formula	space group	system	theory	result
ZrBr2Cl	Amm2	-	r2SCAN+D3(BJ)	lattice parameter along the a axis 6.164 Å; b lattice parameter 11.44 Å; c lattice constant 6.718 Å
Ga$_4$Al$_2$PSb$_5$	R3	-	r²SCAN	lattice parameter along the a axis 7.366 Å; c lattice constant 21.05 Å; density 4.899 g/cm³; ⟨d$_{NN}$⟩ 2.545 Å; average nearest-neighbor distance around Sb (CN = 4) 2.656 Å
Ru4IrNiAl4	P4mm	-	r²SCAN	lattice parameter along the a axis 2.934 Å; c lattice constant 15.20 Å; density 9.690 g/cm³; ⟨d$_{NN}$⟩ 2.547 Å; smallest interatomic separation 2.466 Å
W$_3$Se$_2$Te$_4$	P3m1	antimony incorporated on the selenium sublattice (site 2 of 2), 1 of 8 replaced	r2SCAN+rVV10	lattice parameter along the a axis 3.464 Å; c lattice constant 21.47 Å; ⟨d$_{NN}$⟩ (dopant site, 3-fold coordination) 2.754 Å; relative change in volume per atom 0.670 %
Mg$_3$Ir$_2$PdIn$_3$	-	(10$\bar{1}$0) slab, slab thickness of about 13 Å, surface indexed in the ordered cell	PBEsol	lattice parameter along the a axis 3.123 Å; b lattice parameter 7.674 Å; ⟨d$_{NN}$⟩ 2.701 Å; distance between the outermost atomic planes 11.68 Å
Mg$_2$Hf$_2$Zr	I4/mmm	-	r²SCAN	lattice parameter along the a axis 3.166 Å; c lattice constant 22.27 Å
MgMn6P4	P-6m2	-	r²SCAN	lattice parameter along the a axis 6.948 Å; c lattice constant 3.372 Å
RhBiS	P213	Pb substituting for Bi, 1 in 8	r²SCAN	lattice parameter along the a axis 6.182 Å; ⟨d$_{NN}$⟩ (dopant site, 4-fold coordination) 2.710 Å; relative change in volume per atom -0.155 %
Cs$_2$PdSb$_2$	C2/c	platinum incorporated on the palladium sublattice, 1 of 6 replaced	r²SCAN	lattice parameter along the a axis 7.678 Å; b lattice parameter 15.18 Å; c lattice constant 6.869 Å; ⟨d$_{NN}$⟩ (dopant site, 4-fold coordination) 2.670 Å; relative change in volume per atom -0.066 %
PdCu3N	Pm-3m	P substituting for N, 1 in 7	r²SCAN	lattice parameter along the a axis 3.892 Å; ⟨d$_{NN}$⟩ (dopant site, 6-fold coordination) 2.143 Å; relative change in volume per atom 3.825 %
hexagonal GeSb$_4$Te$_7$	P$\bar{3}$m1	copper incorporated on the antimony sublattice (site 1 of 2), dopant: Cu, 8.33%	r2SCAN+rVV10	lattice parameter along the a axis 4.225 Å; c lattice constant 24.20 Å; ⟨d$_{NN}$⟩ (dopant site, 6-fold coordination) 3.244 Å; relative change in volume per atom -1.532 %
Ga$_3$Bi	P4mm	antimony incorporated on the bismuth sublattice, 1 of 8 replaced	r²SCAN	lattice parameter along the a axis 3.997 Å; c lattice constant 5.635 Å; ⟨d$_{NN}$⟩ (dopant site, 8-fold coordination) 3.005 Å; relative change in volume per atom -0.369 %